Computed values

We ran PET-OMat-S (machine-learned potential) on δ-Ni2Al3 (space group P-3m1) and found that its shear modulus (Hill average) is 84.46 GPa, its Young's modulus (Hill average) is 208.9 GPa, its elastic constant C11 is 235.8 GPa, its elastic constant C12 is 87.89 GPa, its elastic constant C13 is 64.80 GPa and its elastic constant C33 is 285.5 GPa. In the lab, it shows a Young's modulus of 224 GPa.
When FeCo4Pd (space group P3m1) is calculated with EAM (force field), the elastic constant C44 is 49.28 GPa, the Poisson's ratio (Hill average) is 0.356, the longitudinal speed of sound in a polycrystal is 5.054 km/s, the transverse speed of sound in a polycrystal is 2.390 km/s and the elastic Debye temperature is 350.5 K.
When Re3Al5 (space group Cmmm, No. 65) is calculated with SevenNet-0 (machine-learned potential) (remark: doubtful: it relaxed to a cell whose proportions differ from the given one's by over 8%), the volume is 14.6 Å³ per atom.
When HfCu4Cd (space group F-43m) is calculated with hybrid DFT (HSE06) (remark: without LO-TO splitting), the highest zone-center phonon is 306 cm⁻¹.
When In3Al2P3Sb2 (space group Imm2, No. 44) (uniaxial [100] strain of -0.5%) is calculated with DFT (r2SCAN), the volume is 26.9 Å³ per atom.
We ran HSE06+D3(BJ) on arsenic(II) sulfide (space group C2/m, No. 12) (remark: doubtful) and found that its calculated band gap is 0.60 eV. As measured, AsS (realgar, P21/c) has a band gap of 2.5 eV.
We ran DFT (r2SCAN) on CsMg4SbP2 (space group P4/mmm, No. 123) and found that its electron effective mass is 0.35 electron masses.
We ran DFT (PBEsol) on Fe4IrCuGe2 (space group P-4m2, No. 115) and found that its formation energy is -0.05 eV per atom.